Relaxed structures from a DFT study of O on C's site at the perfect screw dislocation in SiC (F-43m)

They can include metastable forms and reference structures, such as a clean host or a free molecule. Learned potentials proposed many of the starting structures, and made any amorphous part.

The defect in the dipole's cell (C287OSi288), relaxed in r2SCAN:
576
Lattice="16.3671 -15.1168 1.5399 15.8743 15.1168 -1.5401 0 0 12.3218" pbc="T T T"
Si 23.154 7.867 -0.747
C 10.641 7.192 -0.569
C 21.361 7.271 -0.59
Si 10.643 5.307 -0.52
Si 12.424 7.83 -0.462
Si 19.551 10.425 -0.459
C 14.236 4.707 -0.383
C 19.583 4.756 -0.441
Si 16.01 5.356 -0.379
C 16.001 7.243 -0.41
Si 17.78 7.89 -0.439
C 12.421 9.715 -0.431
C 17.771 9.779 -0.396
Si 14.195 10.364 -0.361
Si 14.263 2.821 -0.275
C 14.175 12.25 -0.247
Si 15.938 12.909 -0.217
C 10.922 -0.393 0.047
Si 26.091 0.251 0.011
Si 31.334 0.305 0.023
C 15.876 14.795 -0.023
Si 4.422 0.37 0.07
Si 23.092 0.449 0.159
C 19.779 -2.806 0.308
Si 10.877 -2.282 0.295
C 4.373 2.25 0.299
Si 27.692 2.776 0.336
Si 21.549 -2.16 0.379
C 25.893 2.095 0.434
C 9.128 -2.992 0.524
Si 6.147 2.87 0.504
Si 9.095 -4.82 0.602
C 6.143 4.756 0.582
C 23.408 -5.338 0.669
Si 24.066 5.342 0.695
C 24.066 7.228 0.739
C 7.285 -5.365 0.842
Si 7.938 5.34 0.815
C 7.944 7.229 0.771
Si 25.196 -4.748 0.916
C 22.262 4.78 0.916
Si 9.74 7.825 0.929
C 25.181 -2.826 0.992
Si 22.256 2.926 1.01
Si 20.463 7.908 0.985
C 20.46 9.798 1.035
Si 5.422 -2.136 1.146
C 8.27 -0.462 1.121
C 9.804 2.144 1.074
C 11.553 4.683 1.065
Si 13.332 5.325 1.132
Si 18.684 5.382 1.107
C 13.324 7.212 1.095
C 18.68 7.27 1.083
Si 15.102 7.859 1.132
Si 11.524 10.336 1.099
C 3.65 -2.799 1.203
Si 26.973 -2.265 1.233
C 20.496 2.245 1.208
Si 11.576 2.795 1.176
C 16.908 4.736 1.17
C 15.093 9.746 1.17
Si 16.867 10.397 1.171
C 15.163 2.194 1.301
Si 16.929 2.85 1.275
C 16.84 12.283 1.286
Si 20.494 0.356 1.446
C 26.892 -0.384 1.527
C 18.757 -0.293 1.523
Si 9.947 0.266 1.46
Si 15.223 0.307 1.503
C 13.471 -0.351 1.552
C 5.318 -0.256 1.578
Si 1.75 0.339 1.552
Si 28.68 0.278 1.579
Si 13.519 -2.237 1.744
C 15.406 -12.924 1.753
Si 17.174 -12.267 1.774
C 17.085 -2.833 1.764
Si 18.851 -2.175 1.78
C 28.604 2.16 1.822
Si 3.474 2.876 1.842
C 17.154 -10.38 1.88
Si 13.574 -9.798 1.919
Si 18.93 -9.733 1.941
Si 15.346 -7.259 1.919
C 15.337 -5.372 1.881
Si 17.113 -4.72 1.88
C 11.755 -2.89 1.851
C 11.788 -10.45 1.987
C 13.566 -7.91 1.956
C 18.927 -7.845 1.967
C 20.709 -5.314 2.016
Si 11.765 -4.774 1.957
Si 8.181 -2.25 2.01
Si 9.985 -7.289 2.122
Si 20.71 -7.205 2.064
C 9.986 -5.41 2.122
Si 22.502 -4.693 2.148
C 22.509 -2.787 2.052
Si 6.998 0.445 2.107
C 7.053 2.309 2.097
Si 24.97 2.814 2.13
C 24.98 4.699 2.168
Si 23.156 7.879 2.333
Si 6.377 -4.696 2.445
C 8.859 4.696 2.428
C 26.111 -5.412 2.47
C 6.386 -2.794 2.54
C 23.165 2.342 2.525
Si 8.859 2.804 2.494
Si 21.358 5.4 2.501
C 10.64 7.199 2.513
C 21.362 7.281 2.49
Si 24.304 -2.247 2.586
Si 23.088 0.48 2.559
C 19.581 4.761 2.638
Si 10.646 5.312 2.561
Si 12.423 7.832 2.619
Si 17.778 7.888 2.642
Si 19.549 10.42 2.622
Si 19.591 2.876 2.747
C 14.231 4.702 2.698
Si 16.008 5.354 2.703
C 16 7.241 2.671
C 12.419 9.717 2.65
C 17.77 9.776 2.684
Si 14.193 10.366 2.721
C 27.885 -2.897 2.752
Si 2.73 -2.175 2.809
C 12.48 2.16 2.78
C 17.826 2.227 2.834
Si 14.255 2.814 2.806
C 14.173 12.252 2.835
Si 29.648 -2.241 2.854
Si 15.936 12.911 2.866
C 21.417 -0.255 3.02
Si 12.533 0.278 3.042
Si 17.864 0.34 3.029
C 10.73 -0.376 3.132
C 29.606 -0.355 3.057
C 2.631 -0.292 3.059
C 16.12 -0.322 3.067
Si 31.354 0.306 3.093
Si 4.366 0.36 3.142
C 15.877 14.797 3.064
Si 26.07 0.271 3.176
C 18.075 -12.891 3.292
Si 14.505 -12.301 3.329
C 14.419 -2.867 3.3
Si 16.18 -2.207 3.267
C 14.478 -10.413 3.435
Si 16.255 -9.762 3.429
C 18.017 -5.337 3.447
Si 14.439 -4.752 3.413
C 19.769 -2.797 3.387
Si 10.835 -2.252 3.375
C 4.371 2.251 3.38
Si 27.699 2.797 3.427
C 19.828 -10.357 3.489
C 16.246 -7.874 3.461
Si 12.67 -7.286 3.514
Si 18.025 -7.226 3.49
C 12.667 -5.402 3.483
Si 19.797 -4.69 3.51
Si 21.541 -2.134 3.452
C 24.384 -0.453 3.485
C 25.927 2.147 3.533
Si 10.894 -9.808 3.574
Si 21.608 -9.726 3.628
C 10.89 -7.927 3.618
C 21.608 -7.845 3.636
C 9.046 -2.82 3.6
Si 6.136 2.924 3.595
C 23.408 -5.364 3.746
Si 9.066 -4.744 3.679
C 6.138 4.784 3.67
Si 23.401 -7.248 3.796
Si 24.054 5.347 3.781
C 24.063 7.233 3.818
C 7.28 -5.345 3.923
Si 7.941 5.345 3.897
C 7.945 7.229 3.853
Si 25.219 -4.82 3.988
C 22.253 4.781 4.009
Si 9.741 7.822 4.023
C 25.251 -2.988 4.06
Si 22.251 2.905 4.09
C 11.546 4.675 4.148
Si 20.459 7.908 4.069
C 20.454 9.792 4.118
Si 5.423 -2.157 4.225
C 9.785 2.117 4.177
Si 13.329 5.321 4.214
Si 18.683 5.382 4.189
C 13.321 7.21 4.177
C 18.678 7.268 4.164
Si 15.101 7.858 4.213
Si 11.521 10.335 4.186
C 3.65 -2.809 4.283
Si 27.002 -2.283 4.306
C 20.484 2.252 4.287
Si 11.566 2.781 4.265
C 16.907 4.736 4.251
C 15.092 9.746 4.251
Si 16.868 10.398 4.252
C 15.162 2.193 4.38
Si 16.928 2.849 4.356
C 16.841 12.286 4.368
Si 20.507 0.363 4.511
C 13.469 -0.355 4.601
C 27.042 -0.397 4.573
C 5.258 -0.29 4.636
C 18.75 -0.283 4.596
Si 1.754 0.34 4.644
Si 15.217 0.305 4.566
Si 28.74 0.275 4.649
Si 6.978 0.418 4.624
Si 9.901 0.241 4.719
C 15.412 -12.924 4.832
C 17.081 -2.831 4.846
Si 13.514 -2.24 4.813
Si 17.178 -12.268 4.854
C 11.75 -2.896 4.908
Si 18.846 -2.168 4.86
C 28.621 2.16 4.899
Si 3.475 2.876 4.926
C 17.155 -10.381 4.96
Si 13.578 -9.79 5.003
Si 18.93 -9.735 5.021
C 13.569 -7.903 5.039
C 18.924 -7.85 5.046
Si 15.347 -7.256 5.002
C 15.337 -5.37 4.964
Si 11.763 -4.778 5.026
Si 17.111 -4.718 4.962
C 11.799 -10.433 5.071
Si 20.706 -7.216 5.142
C 20.7 -5.33 5.091
C 22.487 -2.828 5.099
Si 9.983 -7.288 5.186
C 9.983 -5.409 5.171
Si 22.489 -4.714 5.215
C 24.368 -0.464 5.18
C 7.042 2.241 5.156
Si 24.95 2.801 5.191
C 24.968 4.696 5.248
Si 8.175 -2.301 5.268
Si 23.153 7.873 5.417
Si 6.368 -4.709 5.535
Si 24.295 -2.306 5.482
C 8.849 4.692 5.509
C 26.112 -5.423 5.571
C 6.367 -2.821 5.643
C 8.263 -0.47 5.607
C 23.148 2.274 5.571
Si 8.839 2.798 5.573
Si 10.643 5.307 5.645
Si 21.355 5.407 5.578
C 10.64 7.192 5.598
C 21.358 7.283 5.573
C 19.579 4.763 5.721
Si 12.423 7.83 5.702
Si 17.781 7.89 5.724
C 12.419 9.715 5.734
Si 19.552 10.425 5.704
C 27.884 -2.902 5.844
Si 19.591 2.877 5.824
C 14.236 4.707 5.78
Si 16.012 5.356 5.784
C 16.002 7.243 5.753
C 17.772 9.779 5.766
Si 14.193 10.365 5.803
Si 2.733 -2.17 5.891
Si 29.642 -2.24 5.941
C 12.499 2.164 5.862
C 17.824 2.227 5.917
Si 14.264 2.821 5.888
C 14.172 12.25 5.918
Si 15.934 12.91 5.947
C 2.659 -0.286 6.148
C 16.103 -0.32 6.149
C 21.327 -0.315 6.063
Si 26.018 0.235 6.07
Si 12.617 0.278 6.122
Si 17.856 0.34 6.103
Si 23.026 0.455 6.086
C 15.873 14.795 6.147
C 10.923 -0.392 6.209
C 29.61 -0.356 6.154
Si 31.349 0.306 6.184
Si 4.421 0.37 6.233
Si 16.174 -2.206 6.348
C 18.076 -12.89 6.375
Si 14.51 -12.297 6.41
C 14.409 -2.862 6.381
C 14.482 -10.411 6.515
Si 16.257 -9.761 6.51
C 16.246 -7.875 6.541
C 18.013 -5.343 6.527
Si 14.435 -4.749 6.494
C 19.759 -2.816 6.462
Si 10.878 -2.281 6.457
Si 21.527 -2.163 6.505
C 4.374 2.25 6.461
Si 27.681 2.777 6.494
C 19.828 -10.356 6.571
Si 12.666 -7.282 6.595
Si 18.024 -7.229 6.569
C 12.658 -5.395 6.565
Si 19.792 -4.7 6.587
C 25.897 2.115 6.587
Si 10.885 -9.804 6.654
Si 21.607 -9.719 6.718
C 10.881 -7.913 6.699
C 21.608 -7.838 6.72
C 9.129 -2.99 6.685
Si 6.147 2.871 6.666
C 6.143 4.758 6.744
C 23.403 -5.352 6.823
Si 9.096 -4.818 6.764
Si 23.402 -7.239 6.876
Si 24.061 5.347 6.86
C 7.943 7.234 6.933
C 24.065 7.234 6.902
C 7.285 -5.36 7.004
Si 7.938 5.343 6.977
Si 25.195 -4.757 7.055
C 25.188 -2.873 7.108
C 22.257 4.79 7.081
Si 9.736 7.837 7.094
C 9.805 2.145 7.236
Si 22.263 2.926 7.153
C 11.553 4.685 7.228
C 18.681 7.27 7.247
Si 20.464 7.907 7.152
C 20.461 9.798 7.199
Si 5.422 -2.136 7.308
C 8.27 -0.461 7.283
Si 11.576 2.796 7.338
C 16.91 4.736 7.334
Si 13.332 5.326 7.295
Si 18.686 5.382 7.272
C 13.323 7.213 7.258
Si 15.101 7.86 7.294
C 15.091 9.746 7.333
Si 11.516 10.347 7.259
Si 16.866 10.396 7.333
C 3.651 -2.799 7.366
Si 26.96 -2.254 7.371
C 20.495 2.248 7.361
Si 16.932 2.849 7.441
C 16.837 12.283 7.449
C 15.166 2.194 7.466
C 26.903 -0.379 7.623
Si 9.948 0.266 7.623
Si 20.473 0.354 7.579
C 13.473 -0.351 7.717
C 5.317 -0.256 7.741
C 18.737 -0.293 7.68
Si 1.748 0.34 7.718
Si 15.225 0.307 7.67
Si 28.663 0.274 7.708
C 15.413 -12.923 7.914
Si 17.177 -12.266 7.936
C 17.083 -2.834 7.926
Si 13.519 -2.236 7.908
Si 18.848 -2.174 7.937
C 17.156 -10.379 8.041
C 15.337 -5.371 8.043
Si 17.112 -4.72 8.04
C 11.756 -2.889 8.013
C 28.603 2.159 7.976
Si 3.474 2.877 8.004
C 11.791 -10.444 8.145
Si 13.574 -9.796 8.079
Si 18.931 -9.732 8.102
C 13.567 -7.907 8.117
C 18.926 -7.846 8.127
Si 15.346 -7.258 8.08
Si 11.765 -4.774 8.119
Si 20.708 -7.206 8.223
C 20.705 -5.32 8.172
C 22.497 -2.804 8.177
Si 8.182 -2.249 8.172
Si 9.985 -7.287 8.285
C 9.987 -5.408 8.284
Si 22.494 -4.691 8.293
Si 6.998 0.446 8.268
C 7.053 2.31 8.258
Si 24.974 2.8 8.265
C 24.981 4.695 8.325
Si 23.081 0.466 8.491
Si 23.157 7.876 8.497
C 26.102 -5.396 8.635
Si 6.378 -4.696 8.608
Si 24.297 -2.23 8.629
C 8.858 4.7 8.59
C 6.386 -2.794 8.702
C 23.181 2.322 8.653
Si 8.859 2.807 8.655
Si 10.645 5.318 8.723
Si 21.367 5.387 8.667
C 10.638 7.208 8.676
C 21.365 7.274 8.659
C 19.586 4.758 8.803
C 16 7.241 8.833
Si 12.422 7.837 8.78
Si 17.779 7.888 8.804
C 12.414 9.723 8.811
C 17.77 9.775 8.846
Si 19.55 10.42 8.784
C 27.868 -2.886 8.912
C 12.481 2.16 8.941
Si 19.605 2.872 8.905
C 14.232 4.703 8.86
Si 16.009 5.353 8.864
Si 14.19 10.368 8.881
Si 2.728 -2.176 8.972
Si 29.631 -2.238 9.015
C 17.836 2.225 9
Si 14.256 2.814 8.969
C 14.164 12.255 8.996
Si 15.93 12.911 9.027
C 24.387 -0.515 9.115
C 21.424 -0.243 9.13
C 29.567 -0.353 9.221
C 2.629 -0.292 9.223
C 16.13 -0.321 9.238
Si 12.534 0.278 9.205
Si 17.878 0.339 9.197
C 15.862 14.797 9.226
C 10.731 -0.376 9.294
Si 25.987 0.236 9.265
Si 31.33 0.306 9.258
Si 4.364 0.361 9.305
Si 16.185 -2.206 9.431
C 18.075 -12.89 9.455
Si 14.499 -12.301 9.487
C 14.422 -2.866 9.463
C 19.785 -2.791 9.544
Si 10.835 -2.252 9.537
C 4.371 2.252 9.542
C 14.478 -10.413 9.595
Si 16.255 -9.761 9.589
C 16.248 -7.873 9.622
Si 18.028 -7.223 9.65
C 12.668 -5.401 9.645
C 18.022 -5.333 9.608
Si 14.441 -4.751 9.575
Si 21.564 -2.107 9.571
Si 27.685 2.783 9.576
C 19.829 -10.355 9.65
Si 10.892 -9.81 9.731
Si 12.671 -7.286 9.675
Si 19.805 -4.682 9.665
C 25.913 2.129 9.683
Si 21.609 -9.721 9.789
C 10.891 -7.927 9.779
C 21.61 -7.838 9.797
Si 9.066 -4.745 9.841
C 9.046 -2.821 9.761
Si 6.136 2.926 9.756
C 6.139 4.787 9.831
C 23.407 -5.346 9.906
Si 24.061 5.33 9.936
Si 23.402 -7.236 9.956
C 7.944 7.239 10.014
C 24.065 7.222 9.98
C 7.281 -5.347 10.086
Si 7.942 5.35 10.058
Si 25.21 -4.784 10.15
C 25.229 -2.926 10.219
Si 22.284 2.844 10.242
C 22.269 4.74 10.175
Si 9.737 7.836 10.185
Si 20.46 7.903 10.23
C 9.785 2.118 10.337
C 11.546 4.675 10.307
Si 18.685 5.379 10.35
C 13.322 7.211 10.335
C 18.678 7.266 10.326
C 20.454 9.79 10.28
Si 11.52 10.341 10.348
C 3.65 -2.81 10.444
Si 5.423 -2.158 10.386
Si 11.566 2.781 10.425
C 16.909 4.735 10.413
Si 13.329 5.322 10.374
Si 15.101 7.859 10.372
C 15.092 9.747 10.41
Si 16.868 10.398 10.412
Si 26.982 -2.275 10.466
C 15.166 2.193 10.542
C 20.506 2.247 10.453
Si 16.933 2.849 10.517
C 16.841 12.286 10.526
Si 15.222 0.306 10.73
Si 20.565 0.369 10.656
C 13.472 -0.354 10.764
C 26.936 -0.39 10.76
C 5.259 -0.29 10.797
C 18.797 -0.283 10.769
Si 1.746 0.34 10.806
Si 28.686 0.272 10.81
Si 6.978 0.418 10.784
Si 9.9 0.241 10.88
C 15.405 -12.924 10.992
Si 17.174 -12.267 11.014
C 17.094 -2.828 11.008
Si 13.516 -2.24 10.975
Si 18.865 -2.166 11.018
C 17.155 -10.379 11.121
C 15.341 -5.368 11.125
Si 17.118 -4.716 11.122
C 11.751 -2.896 11.07
C 28.607 2.156 11.059
Si 3.473 2.877 11.087
C 11.796 -10.441 11.229
Si 13.575 -9.794 11.161
Si 18.932 -9.731 11.182
C 13.569 -7.905 11.199
C 18.929 -7.842 11.207
Si 15.348 -7.256 11.162
Si 11.763 -4.779 11.187
Si 9.983 -7.293 11.346
Si 20.714 -7.203 11.302
C 9.983 -5.412 11.333
C 20.714 -5.308 11.253
C 22.522 -2.767 11.278
C 7.042 2.242 11.316
Si 24.973 2.778 11.33
Si 22.507 -4.689 11.379
Si 8.174 -2.301 11.428
C 24.972 4.676 11.41
C 26.103 -5.397 11.736
Si 6.368 -4.711 11.696
Si 24.313 -2.288 11.665
Si 8.839 2.798 11.733
C 8.85 4.692 11.668
Si 21.361 5.391 11.73
C 6.367 -2.822 11.804
C 8.262 -0.471 11.768
C 23.192 2.187 11.761
C 27.873 -2.893 12.008
O 24.473 -0.512 12.024
C 12.499 2.163 12.021
Si 19.599 2.871 11.983
Si 2.733 -2.17 12.05
Si 29.637 -2.241 12.103
C 17.83 2.225 12.077
C 29.576 -0.355 12.318
C 2.659 -0.285 12.305
C 16.116 -0.319 12.31
C 21.427 -0.299 12.267
Si 12.616 0.278 12.281
Si 17.875 0.339 12.264
C 18.072 -12.89 12.536
C 14.413 -2.861 12.542
Si 16.18 -2.205 12.508
Si 14.503 -12.301 12.569
C 14.479 -10.414 12.676
C 19.828 -10.354 12.731
Si 16.256 -9.762 12.67
C 16.248 -7.875 12.702
Si 18.027 -7.226 12.731
C 12.659 -5.397 12.725
C 18.021 -5.338 12.688
Si 14.436 -4.749 12.654
Si 10.887 -9.812 12.81
Si 12.666 -7.284 12.755
Si 19.801 -4.693 12.751
Si 21.608 -9.715 12.879
C 10.881 -7.919 12.859
C 21.611 -7.832 12.882
Si 23.405 -7.234 13.039
